With optB86b-vdW on r²SCAN geometries, we obtain for Ni diffusing by the vacancy mechanism in MoP (space group #187) (substituting for P, as a complex with a vacant P site) (remark: not checked against measurements) a solute-vacancy binding energy (positive if they attract) of -0.02 eV.
With r2SCAN meta-GGA, we obtain for a substitutional vanadium atom occupying the silicon site at the (0001) stacking fault of type I3 (T2) in Si (space group #194) (defect charge of +1) (remark: not checked against measurements; the charge may not stay on the guest; the cell has no gap, so the charge may not stay on the guest) a segregation energy (on the site nearest the fault plane, negative if bound) of 0.039 eV and a segregation energy (on the lowest site near the fault, negative if bound) of 0.010 eV.
With PBEsol on HSE06 geometries, we obtain for a nearest-neighbor Cd_Ga–Zn_Ga pair in GaN (charge -1, spin 1/2, about C1 symmetry, nucleus: Ga with 4 N at 1.91 to 1.95 Å, 1.91 Å from the atom with the most spin) (remark: the isotropic part lacks core polarization) an isotropic ⁶⁹Ga hyperfine coupling a of -55.2 MHz and an axial ⁶⁹Ga hyperfine coupling b (A∥ = a + 2b) of -1.76 MHz.
Calculations on Ti-for-Al substitution at the Σ7 (321)[-111] STGB of CsCl-type RuAl (solute coverage of one atom per 1.00 nm²) with DFT (PBEsol) (remark: not checked against measurements) yield a segregation energy from a substitutional site in bulk RuAl (negative if bound) (most stable site) of 0.05 eV.
Calculations on tetragonal (P42/nmc) Hf0.75Zr0.25O2 with Y on 12.5% of the cation sites and compensating vacancies on 3.12% of the O sites (stress-free, one quasi-random Hf21Zr7Y4O62 cell) with r2SCAN meta-GGA (remark: not checked against measurements; the tetragonal cell is distorted, and is tetragonal only on average) yield a mean optical permittivity of 4.69.
Calculations on atomic iodine on Rh(111) at a preadsorbed hfac coverage of 1.3 nm⁻² (1.57 nm² cell, hfac: hexafluoroacetylacetonate) with rev-vdW-DF2 yield a shortest bond from adsorbate I to surface Rh of 2.65 Å.
Calculations on the elementary step TaF5* → TaF4* + F* on the Al termination of Al3Ta(110) at 17.2 nm⁻² H precoverage (cell cross-section 1.4 nm^2) with rev-vdW-DF2 (remark: this method missed its lab check on clean surfaces' barriers; the surface itself rearranges; the search may have missed a lower arrangement of the layer; may include a further rebuilding of the surface) yield an activation barrier from the adsorbed reactant of 0.62 eV.
With RPBE, we obtain for W5Si3 (space group #140) (W5Si3 prototype, [110] tensile loading, all other stresses zero) (remark: the same calculation in r2SCAN missed its lab check; in r2SCAN an instability sets in before the peak) an ideal tensile strength (first peak of the true stress) of 24.7 GPa.
Calculations on polar o-Hf0.5Zr0.5O2 with 3.12% of the cations replaced by Be and 1.56% of the O sites left vacant as compensation ((111) epitaxial film, 0% biaxial strain, alloy modeled by one Zr16Hf15BeO63 SQS, polarization reversal of 32 formula units along the lowest path found without constraints) with HSE06 on r²SCAN+rVV10 geometries yield a calculated band gap (at the transition state) of 5.5 eV.
With rev-vdW-DF2, we obtain for Ni–CH2CHCH2 bond cleavage in adsorbed Ni(CH2CHCH2), giving Ni* + CH2CHCH2*, on Ni(111) (remark: this method puts whole depositions too far uphill) a reaction energy (each species adsorbed separately) of 0.11 eV.
With r2SCAN meta-GGA, we obtain for N on C's site next to Si on C's site in 4H-SiC (space group P63mc) (4H polytype, charge -1, on the C site with 4 Si at 1.89 Å and the C site with 4 Si at 1.88 to 1.90 Å) (remark: such values missed their lab check) an initial-state C 1s binding-energy shift from the perfect crystal (mean over 2 atoms 2.7 Å from the defect's centre) of -0.27 eV, an initial-state C 1s binding-energy shift from the perfect crystal (mean over 2 atoms 2.9 Å from the defect's centre) of -0.65 eV, an initial-state C 1s binding-energy shift from the perfect crystal (mean over 2 atoms 3.9 Å from the defect's centre) of -0.36 eV and an initial-state C 1s binding-energy shift from the perfect crystal (one atom 4.4 Å from the defect's centre) of -0.46 eV.
Calculations on N_i in sapphire (Al2O3) (charge state +3, free-carrier scattering neglected, defect concentration 1 × 10²⁰ cm⁻³, directionally averaged) with r²SCAN + T-matrix and Boltzmann transport (remark: this method missed its lab check on dopants that give free carriers; the defect's scattering is probably a little low) yield a reduction of the lattice thermal conductivity at 300 K of 28 % and an added thermal resistivity at 300 K of 9.9 m K/kW.
Calculations on an O atom (in C9H17N2O3Zr; bonded to O and C; accepting an H bond from O) of the adsorbed product of the step O-Zr(C5H5)(NMe2)2* + O3 → O-Zr(C5H5)(NMe2)(NMeCH2-OOOH)* (earlier: ZrCp(NMe2)3 binds at O-H and loses NMe2 as HNMe2) on α-cristobalite SiO2(101) surface with 4.9 single silanol groups per nm² (θ = 0.61 nm⁻²) with r²SCAN ΔSCF on r²SCAN+rVV10 geometries (remark: its lab check passed, but had no case like this; the product may have lower forms) yield an initial-state part of the O 1s shift (relative to the substrate's own line) of 1.96 eV.
With r²SCAN+rVV10, we obtain for the band of the antisymmetric Si-N stretch of NH bonded to two Si (one mode per cell) at the reacting site after the step N-H* + Hf(NMe2)4 → N-Hf(NMe2)3* + HNMe2 on NH2/NH-terminated β-Si3N4(0001) (6.0 NH2 nm⁻², 6.0 NH nm⁻²) (supercell cross-section 1.5 nm²) (remark: such values missed their lab check in r2SCAN+rVV10; the product may have lower forms) a harmonic wavenumber of 929 cm-1.
Calculations on an added O atom (bonded to 1 Ta at 2.02 Å and 2 Hf at 2.12 Å; 1.9 Å into the amorphous HfO2 from the electrode's outer plane) at interstitial O (1.9 Å into the amorphous HfO2 from the electrode's outer plane) in a stack of amorphous HfO2 sandwiched between TaN(001) electrodes with 4.8 additional O atoms/nm² with PBEsol ΔSCF on r²SCAN geometries (remark: atoms' shifts narrowly missed their lab check; one small model of the interface; the stack has a lower, rebuilt form; includes a wider rearrangement of the stack; the oxide's binding energies are probably too high) yield a core-level O 1s binding energy (from the Fermi level, calibrated to one measured line) of 530.23 eV.
Calculations on the reaction MeOH → OMe* + H* (dissociative adsorption) on bare InP(110) (1.47 nm² cell) with transition-state theory on RPBE//r²SCAN+rVV10 (remark: r2SCAN+rVV10 missed its lab check on barriers) yield a log10 of the rate constant of crossing the barrier in s⁻¹ (from the adsorbed state, 300 °C) of 2.0 and a log10 of the rate constant of crossing the barrier in s⁻¹ (from the adsorbed state, 400 °C) of 3.6.
With RPBE//rev-vdW-DF2, we obtain for Ir(C2H4)2(2,4-pentanedionate) adsorbed on Ir(211) with a precoverage of 7.7 NH per nm² (1.82 nm² cell, acac: acetylacetonate) (remark: the same calculation in rev-vdW-DF2 missed its lab check on clean surfaces) an adsorption energy (negative if bound) of 0.49 eV.
Calculations on Ru hopping between interstitial positions in Ta5N6 (space group #193) with r2SCAN meta-GGA yield a Bader charge of Ru (at the transition state) of 0.37 e, a magnetic moment of Ru (at the transition state) of 0 μB, a relaxation volume (at the transition state) of 16.1 Å³ and a shortest Ru-N distance (at the transition state) of 1.95 Å.
With RPBE//r²SCAN+rVV10, we obtain for the reaction O(surface) + 2 HBr(g) → 2 Br(surface) + H2O(g) on tetragonal SrTiO3(001) with SrO termination, initially bare, after exchange of 2.5 O/nm², each for 2 Br (1.21 nm^2 surface supercell) (remark: not checked against measurements; a rebuilt layer, which a real surface needn't reach) a mean reaction energy (from zero up to this coverage) of -2.87 eV and a mean reaction energy (from 0.8 per nm² up to this coverage) of -2.52 eV.
Calculations on an ordered monolayer of the carboxylic acid C7H6O2 (R-COOH → RCOO* + ½ H2, R = phenyl) on pristine (111) facet of Al with optB88-vdW on rev-vdW-DF2 geometries (remark: this kind of calculation missed its lab check) yield a packing density with the lowest energy per molecule (out of 3.63, 4.15 and 4.84) of 4.84 molecules/nm².
With LC-ωPBE-D3(BJ)/SMD//B3LYP-D4, we obtain for Si–N bond cleavage by aqueous HF2⁻ in the silicon nitride cluster model Si(OH)3-NHSiH3 (no further explicit waters, etchant at 1 mol/L, associative path) (remark: this method missed its lab check; the change with temperature is unreliable; with so few waters the barrier may be far off; ωB97M-V's Si-N barriers are far below those from measured etch rates) a log10 of the Eyring rate per bond in s⁻¹ (80 °C, 1 mol/L of etchant) of 5.4.
With r2SCAN meta-GGA, we obtain for an O atom (bonded to 2 Ga and 1 Zn; 3.49 Å from the defect) at an O vacancy (charge +2; the missing O was bonded to 2 Ga and 1 Zn; nearest metals Ga at 2.1 Å, Zn at 2.6 Å, Zn at 3.0 Å, Ga at 3.3 Å and Zn at 3.4 Å) in amorphous Ga-Zn oxide (Ga:Zn = 1:5) (remark: not checked against measurements; a learned potential made the glass; without the cell's charged background, about 0.2 eV higher per unit of positive charge; with the core hole its sign may differ) an initial-state O 1s binding-energy shift (relative to its element's mean in the defect-free film) of 0.07 eV and an initial-state O 1s binding-energy shift (relative to the same atom without the defect) of 0.06 eV.
Calculations on one Kr atom in InGaZnO4 with an amorphous structure (single-cell bottleneck, center-to-nearest-atom distance 1.64 Å in the pristine glass, closest approach 2.60 Å between Kr and Zn) with PBE0-D3(BJ) on r²SCAN+rVV10 geometries (remark: not checked against measurements; a learned potential made the glass; bonds of the glass change; the gas only turns or shifts at the saddle; one of the path's saddles is unconfirmed, so the barrier may be too low; a lower path may be missing) yield a barrier to permeation (highest point of the easiest path through the glass, relative to the free gas) of 4.87 eV and a barrier to diffusion (highest point of the easiest path through the glass, relative to the lowest site) of 3.79 eV.
Calculations on Ca on Si's site in WSi2 (space group I4/mmm) with optB86b-vdW on r²SCAN geometries (remark: not checked against measurements; may not be converged with the cell's size) yield a solution energy (against bulk Ca and bulk Si) of 3.33 eV.
With HSE06 on r²SCAN geometries, we obtain for an O atom (bonded to 3 Zn; 3.20 Å from the defect) at an O vacancy holding one H (charge +1; as H on metal; the missing O was bonded to 1 Ga and 2 Zn; nearest metals Ga at 1.7 Å, Zn at 2.0 Å, Zn at 2.2 Å, Zn at 2.9 Å and Zn at 3.8 Å) in amorphous oxide of Ga and Zn in the atomic ratio 1:1 (remark: such values missed their lab check; a learned potential made the glass) a quadrupole coupling C_Q of ¹⁷O of 5.50 MHz.
Calculations on an In atom (bonded to 5 O at 2.01 to 2.20 Å) in non-crystalline In–Ga–Zn oxide with [In]:[Ga]:[Zn] = 3:1:1 (quenched, defect-free, sample ID 5) with HSE06 on r²SCAN geometries (remark: such values missed their lab check, which had only other elements; a learned potential made the glass) yield a quadrupole coupling C_Q of ¹¹⁵In of -217 MHz.
With binary-encounter-Bethe (BEB) theory on G0W0 levels//ωB97X-D3(BJ), we obtain for gaseous AlMe2(iBu) (name: isobutyldimethylaluminium) (remark: this method missed its lab check) a peak total electron-impact ionization cross section of 22.0 Å².
With r²SCAN+rVV10, we obtain for ZrO2:Ga (6.25 cat%) in the monoclinic P21/c phase with compensating V_O on 1.56% of sites (epitaxially strained to the (001) plane of the polar phase at +3% biaxial strain, in its own lowest-energy orientation, single Zr30Ga2O63 SQS) (remark: not checked against measurements; the polar phase is strongly distorted) an energy relative to the polar Pca21 film of -84.6 meV per formula unit.
Calculations on the reaction SiH3CH3* → SiH2CH3* + H* on Si-terminated Mo3Si(110) precovered with 3.0 CO per nm² (cell cross-section 1.35 nm^2) with harmonic transition-state theory on optB88-vdW//rev-vdW-DF2 (remark: the same calculation in rev-vdW-DF2 missed its lab check on clean surfaces' barriers) yield a log10 of the forward rate constant in s⁻¹ (200 °C) of 10.3, a log10 of the forward rate constant in s⁻¹ (300 °C) of 10.7, a log10 of the forward rate constant in s⁻¹ (400 °C) of 11.0, a log10 of the backward rate constant in s⁻¹ (300 °C, per site at unit coverages) of 10.7 and a log10 of the reaction probability per collision from the gas (300 °C, if the layer doesn't block it) of 0.0.
Calculations on nitrogen substituting for oxygen together with added hydrogen near the amorphous Al2O3/amorphous InGaZnO4 interface (depth in a-InGaZnO4 = 6.6 Å, relative to interface 2) with r2SCAN meta-GGA (remark: one site in one model; includes a wider rearrangement of the stack; an unsure charge correction; the passivant doesn't stay bonded at the defect; its depth differs with its charge; not checked against measurements) yield a binding energy (positive if bound) relative to interstitial H 4.7 Å into the amorphous InGaZnO4 (Fermi level at the VBM of amorphous InGaZnO4) of -0.18 eV and a binding energy (positive if bound) relative to interstitial H 4.7 Å into the amorphous InGaZnO4 (Fermi level at mid-gap of amorphous InGaZnO4) of -0.18 eV.
With r2SCAN meta-GGA, we obtain for an O atom (neighbours Ga at 1.86 Å (which has 4 O), Zn at 2.15 Å (5 O), In at 2.19 Å (5 O), In at 2.23 Å (6 O); 3.33 Å from the defect) at an O vacancy (charge 0; the missing O was bonded to 2 In and 2 Ga; nearest metals Ga at 1.7 Å, In at 1.9 Å, Ga at 2.6 Å, In at 2.7 Å and Ga at 3.6 Å) in amorphous In-Ga-Zn oxide (In:Ga:Zn = 2:3:1) (remark: such values missed their lab check; a learned potential made the glass) a quadrupole coupling C_Q of ¹⁷O of -2.87 MHz and a field-gradient asymmetry η of 0.37.
Calculations on decohesion at a (111) layer of molybdenum atoms substituting for cobalt in CoSi2 (space group #225) (fluorite prototype, 2.05 Mo/nm² or 1 per 4 primitive cells in the plane, uncharged cell, cleavage between planes with d = 1.53 Å, Si outermost on both fracture surfaces) with RPBE on rescaled r²SCAN geometries (remark: not checked against measurements) yield a change in the rigid work of separation per Mo atom (from the pure crystal's) of -0.25 eV, a peak traction (in rigid separation, estimated at r2SCAN's peak opening) of 24.3 GPa and a relative change in the peak traction (from the pure crystal's, estimated at r2SCAN's peak opening) of -3.4 %.